Calculated properties

wurtzite-stannite Cu2CdSiS4 | rev-vdW-DF2 | formation enthalpy: -0.56 eV atom⁻¹